Computed values

1. TlBS3 (space group P21/c): r²SCAN+SOC largest principal value of the undoped σ/τ tensor at 900 K 8.5e-05 ×10¹⁸ per Ω m s, relaxation-time-normalized conductivity at 900 K (undoped, second-highest principal value) 8.2e-05 ×10¹⁸ per Ω m s, undoped σ/τ along the least conducting axis at 900 K 6.8e-05 ×10¹⁸ per Ω m s
2. NiTa2Se7 (space group No. 12): r²SCAN+SOC (remark: The undoped crystal's own electrons and holes change the coefficient by 10 μV/K or more up to 10²⁰ per cm³ at 300 K, up to 10²¹ at 600 K and up to 10²¹ at 900 K, and the second set's often at heavier doping and lower temperature too. Those values, of which some even have their sign reversed, hang on the overlap, and on giving electrons and holes the same relaxation time. r2SCAN can close a real gap. HSE06 gives these bands no gap) undoped σ/τ along the least conducting axis at room temperature 7.4 ×10¹⁸ per Ω m s, undoped σ/τ along the least conducting axis at 600 K 6.6 ×10¹⁸ per Ω m s, undoped σ/τ along the least conducting axis at 900 K 6.2 ×10¹⁸ per Ω m s
3. Ag5PO4F2 (space group No. 38): HSE06+SOC a-axis electrical conductivity per relaxation time σ/τ of the undoped material at 900 K 0.0017 ×10¹⁸ per Ω m s, conductivity-to-relaxation-time ratio (undoped, b direction, 900 K) 0.00076 ×10¹⁸ per Ω m s, conductivity-to-relaxation-time ratio (undoped, c direction, 900 K) 0.0010 ×10¹⁸ per Ω m s
4. InAgTeSe (space group No. 9): r²SCAN+SOC (remark: The undoped crystal's own electrons and holes change the coefficient by 10 μV/K or more up to 10¹⁸ per cm³ at 600 K and up to 10¹⁹ at 900 K, and the second set's often at heavier doping and lower temperature too. Those values, of which some even have their sign reversed, hang on the gap, and on giving electrons and holes the same relaxation time. r2SCAN usually makes a gap too narrow. HSE06 gives these bands a gap of 0.81 eV) undoped σ/τ along the least conducting axis at room temperature 0.00048 ×10¹⁸ per Ω m s, undoped σ/τ along the least conducting axis at 600 K 0.061 ×10¹⁸ per Ω m s, undoped σ/τ along the least conducting axis at 900 K 0.39 ×10¹⁸ per Ω m s